Calculated properties

Q: What does HSE06 on r²SCAN geometries give for an O atom (bonded to 2 Ga and 1 Zn at 1.85 to 2.11 Å) in am-InGaZnO4 (pristine structure from quench run 3) (remark: such values missed their lab check; a learned potential made the glass)?
A: The NQCC C_Q for ¹⁷O is 5.06 MHz.

Q: What does HSE06 give for monoclinic P21/c ZrO2 co-doped with Ga (6.25%) and Nb (6.25%) on the cation sublattice (zero pressure, one Zr28Ga2Nb2O64 SQS) (remark: not checked against measurements)?
A: The pseudocubic lattice parameter, shortest axis is 5.123 Å, the intermediate pseudocubic lattice parameter is 5.151 Å and the maximum pseudocubic lattice parameter is 5.328 Å.

Task: estimate the r²SCAN-D4//PBE0-D3(BJ) result for the gas-phase reaction Ga(iPr-amd) → Ga + iPr-amd (iPr-amd: N,N'-diisopropylacetamidinato) (remark: not checked against measurements).
Answer: ΔH_diss(298 K) of the bond 345.1 kJ/mol

Task: estimate the LC-ωPBE-D3(BJ)/SMD//B3LYP-D4 result for acid hydrolysis of the Ge–O bond in the GeO2 cluster model GeCl3-OGeH3 by aqueous H3O⁺ (explicit solvation by 3 further H2O, 1 mol dm⁻³ etchant, by an associative mechanism) (remark: this method missed its lab check; in ωB97M-V/SMD it lies below a neighboring minimum, so is no barrier from that side).
Answer: ΔG‡(TS2, H transfer) measured from the separated reactants at 25 °C 62.2 kJ/mol and G(TS3, H transfer) − G(isolated reactants) at 25 °C 60.5 kJ/mol

Q: What does LAK on r²SCAN geometries give for a Zn atom (neighbours O at 1.89, 1.92, 1.99 and 2.15 Å; nearest metal In at 2.92 Å; 4.43 Å from the defect) at interstitial H (charge 0; as H on metal; nearest metals Zn at 1.7 Å, Ga at 2.5 Å, Ga at 2.8 Å, Ga at 2.9 Å and In at 2.9 Å) in amorphous InGaZnO_x (In/Ga/Zn molar ratio 1/2/1) (remark: a learned potential made the glass; this form is never the stable one in HSE06)?
A: The Ns↑ − Ns↓ in the atom's PAW sphere is -0.001 electrons, the p spin population ρp inside the atom's PAW sphere is 0.001 electrons and the d component of the site-projected spin magnetisation (PAW sphere) is 0.006 electrons.

Q: What does ωB97X-D3(BJ) give for the product complex of the gas-phase protolysis Ru(C2H5)Cp(CO)2 + HCl → Ru(C2H5)Cl(CO)2 + CpH (calculated as a singlet)?
A: The Ru–C distance (bond broken in the reaction) is 2.36 Å, the MBO(Ru–C) for the bond broken during the reaction is 0.75, the H–Cl distance (bond broken in the reaction) is 2.77 Å, the MBO(H–Cl) for the bond broken during the reaction is 0.00, the separation of the ruthenium and chlorine atoms between which the reaction forms a bond is 2.38 Å and the Ru-Cl Mayer bond order (bond formed by the reaction) is 0.82.

Q: What does ωB97M-V//ωB97X-D3(BJ) give for the gas-phase dissociation FeCpH⁺ (rearranged) → FeCp + H⁺ (remark: not checked against measurements; a ground state's spin is unsure)?
A: The fragmentation energy at 0 K is 9.09 eV.

Task: estimate the B2GP-PLYP-D3(BJ)//ωB97X-D3(BJ) result for the gas-phase ion-pair formation e⁻ + Ru(OMe)3 → Ru(OMe)2⁻ + OCH3⁺ (rearranged) + e⁻ (remark: not checked against measurements).
Answer: thermochemical reaction threshold ΔE(0 K) 8.58 eV

Task: estimate the scalar-relativistic CCSD(T) result for an isolated neutral Xe–Tl atom pair (most stable electronic state found, E = 0 for the dissociated atoms) (remark: not checked against measurements; lacks spin-orbit coupling, which matters here).
Answer: interaction energy at a separation of 3.25 Å 0.092 eV and interaction energy at a separation of 3.5 Å -0.004 eV

Task: estimate the scalar-relativistic r²SCAN result for an isolated neutral Xe–Ir atom pair (xenon projectile, iridium target at rest, energies in the laboratory system, classical scattering by the repulsive branch of the lowest state identified) (remark: not checked against measurements).
Answer: nuclear stopping cross-section Sn(E) at E = 168 eV 469 eV Å², nuclear stopping cross-section Sn(E) at E = 505 eV 934 eV Å², nuclear stopping cross-section Sn(E) at E = 1683 eV 1810 eV Å² and nuclear stopping cross-section Sn(E) at E = 5049 eV 3050 eV Å²

Q: What does LDA give for perovskite LaLuO3 (stress-free, space group Pnma, pseudocubic axes a ≤ b ≤ c, single domain at 0 K and fixed strain)?
A: The static relative permittivity along the a axis is 33.7, the zero-frequency dielectric constant for E ∥ b is 26.9 and the zero-frequency relative permittivity for E ∥ c is 26.9.

Q: What does r²SCAN+rVV10 give for an S atom (bonded to H and C, and to Si of the surface) of intact adsorbed BuSH on adsorbate-free Si(100) with buckled Si-Si dimers in a p(2×2) arrangement (at a coverage of 0.85/nm²)?
A: The sulfur–hydrogen bond length is 1.36 Å, the sulfur–carbon bond length is 1.83 Å, the length of the S-Si bond to the substrate is 2.32 Å and the height h above the top non-H atom of the adsorbate-free slab is 1.7 Å.

Q: What does r²SCAN-D4//ωB97X-D3(BJ) give for the gas-phase dissociation CH2FCHF → C2H3F + F (parent molecule: 1,2-difluoroethyl radical) (remark: not checked against measurements)?
A: The dissociation energy at 0 K is 2.18 eV.

Q: What does RPBE on rescaled r²SCAN geometries give for a suspended 0.87 nm diameter [110]-oriented nanowire of CoSi2 (Fm-3m) (18-atom Co6Si12 repeat unit) (remark: not checked against measurements)?
A: The per-atom excess energy E_exc vs. bulk (0 K) is 0.652 eV per atom and the energy relative to bulk, normalised to the nominal surface area (T = 0 K) is 1.78 J m⁻².

Q: What does r2SCAN give for an extra Na atom in organosilicate glass (SiCOH) with two methyl groups to three Si (charge 0, mean over cells) (remark: not checked against measurements; the glass is a bond-switching model; charge or spin leaves the guest in some cells)?
A: The migration barrier over 10 Å from the lowest-energy site is 0.42 eV.

Task: estimate the LAK on r²SCAN geometries result for an In atom (neighbours O at 2.05, 2.09, 2.10, 2.13 and 2.54 Å; nearest metal Ga at 3.08 Å; 5.06 Å from the defect) at an O vacancy (charge +1; the missing O was bonded to 3 Ga; nearest metals Ga at 2.0 Å, Ga at 2.1 Å, Ga at 2.4 Å, Ga at 2.8 Å and Ga at 3.3 Å) in amorphous indium-gallium oxide (1:2 In:Ga) (remark: not checked against measurements; a learned potential made the glass; the isotropic part lacks core polarization; this form is never the stable one in HSE06).
Answer: isotropic hyperfine parameter a for In-115 211 MHz, A_min(¹¹⁵In) (hyperfine principal value of smallest magnitude) 206 MHz, A_mid(¹¹⁵In) (hyperfine principal value of intermediate magnitude) 206 MHz and ¹¹⁵In A-tensor principal value (largest by absolute value) 221 MHz

Q: What does HISS give for self-trapped holes (a peroxide at charge +2) in amorphous In-Ga-Zn oxide (In:Ga:Zn = 4:1:1) (on atoms within a few Å of an O site at the top of the valence band, originally bonded to Zn at 1.92 Å, Zn at 1.92 Å, In at 2.04 Å, Fermi level at the conduction band minimum, against the perfect film) (remark: a learned potential made the glass; not checked against measurements, and a related check on crystals missed; a single hole may be bound too weakly; one site in one model; includes a lasting rearrangement of the glass)?
A: The formation energy at charge +1 is 2.05 eV.

Task: estimate the rev-vdW-DF2 result for the CH3N(CH2)CH2CH2N(CH3)CH3 adsorbate on the Al/Co-terminated CoAl(110) facet.
Answer: minimum adsorbate–surface C–Co distance 2.06 Å, minimum adsorbate–surface C–Al distance 2.40 Å, minimum adsorbate–surface H–Co distance 1.73 Å, minimum adsorbate–surface N–Al distance 2.09 Å, max. C-H bond length (adsorbate) 1.18 Å and max. C-N bond length (adsorbate) 1.52 Å

Task: estimate the detailed balance with unit sticking on RPBE//rev-vdW-DF2 result for HCp adsorbed on the platinum (111) surface (remark: the same calculation in rev-vdW-DF2 missed its lab check on binding energies).
Answer: log10 k_des(200 °C) in s⁻¹ 10.1, log10 k_des(300 °C) in s⁻¹ 11.6 and log10 k_des(400 °C) in s⁻¹ 12.6

Q: What does ωB97X-D3(BJ) give for gaseous Ru(dmpd)⁺ (singlet, cation of: (2,4-dimethylpentadienyl)ruthenium)?
A: The length of the shortest bond between central Ru and ligand C is 2.066 Å and the center-to-ligand d_max(Ru–C) is 2.110 Å.

Q: What does r²SCAN molecular dynamics give for the recoil ejection of TiO from the surface of initially bare TiN(100), then modified (N replaced by O: 1.4 per nm²) (kick along the outward normal to the group TiO as a whole with ligands that it shared with its neighbours, which has 4 Ti-N and 4 O-Ti bonds to the surface and whose Ti lies 0.20 Å below the highest atom, 0.71 nm² cell at 0 K, one trajectory after a recoil of 11.17 eV)?
A: The ΔPE at 109.96 fs is 9.25 eV and the ΔPE at 139.62 fs is 8.90 eV.

Q: What does ωB97X-D3(BJ) give for gaseous RhH(CO)2⁺ (doublet, cation of: dicarbonylhydridorhodium)?
A: The distance between the rhodium and hydrogen atoms is 1.504 Å, the centre-to-ligand Rh–C distance is 2.004 Å, the bond angle ∠(C–Rh–C) is 170 ° and the C-Rh-H bond angle is 85 °.

Q: What does PBEsol give for migration of the Fe vacancy in α-Fe (path: a nearest-neighbour hop)?
A: The barrier height for migration is 0.67 eV.

Q: What does r²SCAN+rVV10 give for a shorted capacitor of wurtzite Al0.75Y0.25N (0001) between N-ended NbN(111) electrodes (8 cation planes thick, ordered alloy with zigzag chains of the rarer cation, rock-salt NbN strained to fit the film, abrupt single-domain model, at the interface that the polarization points toward) (remark: not checked against measurements; the electrode is strained by up to 7.4%; an electrode reconstructed)?
A: The density of atomic contacts across the interface between film-side Al and electrode-side Nb is 5.4 per nm², the minimum Al(film)–Nb(electrode) interatomic distance d_min is 3.36 Å, the average Al(film)–Nb(electrode) bond length is 3.37 Å, the density of atomic contacts across the interface between film-side Y and electrode-side Nb is 8.1 per nm², the minimum Y(film)–Nb(electrode) interatomic distance d_min is 3.48 Å and the average Y(film)–Nb(electrode) bond length is 3.63 Å.

Task: estimate the transition-state theory on RPBE//r²SCAN+rVV10 result for the reaction O-Si(nPr)(OMe)2* + H2O → O-Si(nPr)(OH)(OMe)* + MeOH (co-reactant's ligand exchange; following O-H* + Si(nPr)(OMe)3 → O-Si(nPr)(OMe)2* + MeOH; the grafted Si is bonded to one O of the surface) on silanol-terminated SiO2(101) in the α-cristobalite structure, αOH = 4.9 OH/nm² (single silanols only) (lateral cell area of 1.63 nm²) (remark: r2SCAN+rVV10 missed its lab check on barriers; a higher saddle may lie on the way).
Answer: log10 of the rate in s⁻¹ per unoccupied site for gas-phase reactant at 1 Torr crossing the barrier at 100 °C -15.8, log10 of the rate in s⁻¹ per unoccupied site for gas-phase reactant at 1 Torr crossing the barrier at 200 °C -12.4, log10 of the rate in s⁻¹ per unoccupied site for gas-phase reactant at 1 Torr crossing the barrier at 300 °C -10.2, log10 of the rate in s⁻¹ per unoccupied site for gas-phase reactant at 1 Torr crossing the barrier at 400 °C -8.6, log k (base 10, s⁻¹) referenced to the adsorbed state, T = 100 °C -8.1 and log k (base 10, s⁻¹) referenced to the adsorbed state, T = 200 °C -4.0

Task: estimate the RPBE//rev-vdW-DF2 result for the elementary step CH3N* → CH3* + N* at the Ni/Si-terminated (111) surface of NiSi.
Answer: barrier height from the adsorbed reactant to the transition state 2.16 eV

Q: What does r²SCAN-D4//PBE0-D3(BJ) give for the gas-phase reaction Sr(iPr-amd)2 → Sr(iPr-amd) + iPr-amd (iPr-amd: N,N'-diisopropylacetamidinato) (remark: not checked against measurements)?
A: The ΔH_diss(298 K) of the bond is 378.0 kJ/mol.

Task: estimate the r²SCAN+rVV10 on rescaled r²SCAN geometries result for the bound F–vacancy pair, with the vacancy on the Pd site, in Pd2Si (P-62m) (minimum-energy V_Pd site, F neighbors: 1 Si) (remark: not checked against measurements).
Answer: Eb of interstitial F to the vacancy (no ZPE, Eb > 0 for attraction) 0.97 eV and Eb(F–vacancy) for interstitial F (positive = bound, incl. r²SCAN ZPE) 0.97 eV

Q: What does rev-vdW-DF2 give for Ni(EtCp) adsorbed on Al/Ni-terminated NiAl(110)?
A: The shortest adsorbate-surface Ni-Ni bond length is 2.39 Å, the minimum adsorbate–surface Ni–Al distance is 2.46 Å, the d_max(C-C) within the adsorbate is 1.53 Å and the max. Ni-C bond length (adsorbate) is 2.15 Å.

Q: What does optB88-vdW//rev-vdW-DF2 give for the rhodium (111) surface with adsorbed BH (lateral cell area: 1.01 nm²)?
A: The adsorbate formation energy averaged over the layer, 1.0 nm⁻², with chemical potentials set by BH3(g) and H2(g) is -1.84 eV, the adsorbate formation energy averaged over the layer, 4.0 nm⁻², with chemical potentials set by BH3(g) and H2(g) is -1.85 eV, the adsorbate formation energy averaged over the layer, 6.0 nm⁻², with chemical potentials set by BH3(g) and H2(g) is -1.84 eV, the adsorbate formation energy averaged over the layer, 7.9 nm⁻², with chemical potentials set by BH3(g) and H2(g) is -1.84 eV, the adsorbate formation energy averaged over the layer, 9.9 nm⁻², with chemical potentials set by BH3(g) and H2(g) is -1.84 eV and the adsorbate formation energy averaged over the layer, 11.9 nm⁻², with chemical potentials set by BH3(g) and H2(g) is -1.83 eV.

Task: estimate the HSE06 on r²SCAN geometries result for an H atom (neighbours Zn at 1.70 Å (which has 4 O), In at 2.02 Å (5 O); nearest O at 2.28 and 2.49 Å) with the most spin in its sphere at interstitial H (charge 0; as H on metal; nearest metals Zn at 1.7 Å, In at 2.0 Å, Zn at 2.8 Å, Zn at 2.9 Å and Zn at 3.0 Å) in amorphous InGaZnO_x (In/Ga/Zn molar ratio 2/1/3) (remark: a learned potential made the glass; the structure isn't a minimum in HSE06; this form is never the stable one in HSE06).
Answer: A_iso(¹H) 801 MHz, ¹H hyperfine coupling tensor principal component (smallest in magnitude) 799 MHz, ¹H hyperfine coupling tensor principal component (intermediate in magnitude) 799 MHz and principal hyperfine parameter Aii of ¹H (largest in magnitude) 805 MHz

Q: What does rev-vdW-DF2 give for the reaction MoF5* + BH2* → MoF4* + BH2F* on Mo(110) precovered with 23.2 B per nm² (lateral cell area: 1.12 nm²) (remark: this method missed its lab check on clean surfaces' barriers; the clean surface's value is doubtful; the barrier may be too low, as DFT didn't follow the whole path; only an estimate, as no saddle converged; further bonds break past the saddle)?
A: The ETS(covered) − ETS(clean), both relative to the gas phase is 2.56 eV.